First-principles data

According to HSE06, BiInTe in Pnma has a calculated band gap of 1.06 eV.

At the evGW0 level, wurtzite BP in P63mc shows a calculated band gap of 1.97 eV. Experiment gives BP (zinc blende, F-43m) a band gap of 2.0 eV.

According to r²SCAN, Ru₃₆B in P3̄m1 (ISPIN = 1) has a calculated band gap of 0.00 eV.

According to HSE06, PrGaO₃ in Pnma (remark: 4f levels left out) has a calculated band gap of 5.49 eV.

At the HSE06 level, NaLiO in P4/nmm shows a calculated band gap of 5.10 eV.

At the r2SCAN+rVV10 level, TiIn₇Ga₈Sb₁₆ in I4̄2m shows a calculated band gap of 0.33 eV.

According to HSE06, MgZrN₂ in I4₁/amd has a calculated band gap of 1.58 eV.

At the HSE06 level, TeSe3O in P1 shows a calculated band gap of 1.85 eV.

According to HSEsol, CdIn₂GeAs₄ in I4̄2m has a calculated band gap of 0.47 eV.

At the r²SCAN level, SrPbLa₈Si₆O₂₆ in P3 shows a calculated band gap of 5.07 eV.

According to HSE06, Mg(ClO₄)₂ in P2₁/c has a calculated band gap of 7.96 eV.

At the G0W0 with spin-orbit coupling level, La3Ag3Bi4 in I-43d shows a calculated band gap of 0.53 eV.